The Y–La complex (Y_Zr–La_Zr) in monoclinic O2Zr (charge -1, spin 1/2, about C1 symmetry, nucleus: Zr with 7 O at 2.05 to 2.25 Å, 3.07 Å from the atom with the most spin) was studied in HSE06 (remark: this charge is never the stable one), where its quadrupole coupling eQVzz/h of ⁹¹Zr equals -18.2 MHz, its field-gradient asymmetry η equals 0.38, its net spin on the atom (in its Voronoi cell) equals -0.005 electrons, its net s spin on the atom (in its PAW sphere) equals -0.001 electrons and its net d spin on the atom (in its PAW sphere) equals -0.003 electrons.
Within DD-PBE0 on HSE06 geometries, the F–C complex (F_O–C_O) in ordered Hf0.5Zr0.5O2 [Pc] (polar orthorhombic phase, Hf and Zr in alternate (001) planes, charge 0, spin 1/2, on the O site with 1 Hf and 2 Zr at a mean 2.11 Å and the O site with 2 Hf and 2 Zr at a mean 2.19 Å, about C1 symmetry, nucleus: Zr with 6 O at 2.04 to 2.32 Å and 1 C at 2.22 Å, 2.22 Å from the atom with the most spin) (remark: this charge is never the stable one) is found to have a quadrupole coupling eQVzz/h of ⁹¹Zr of -20.3 MHz and a net spin on the atom (in its Voronoi cell) of 0.060 electrons.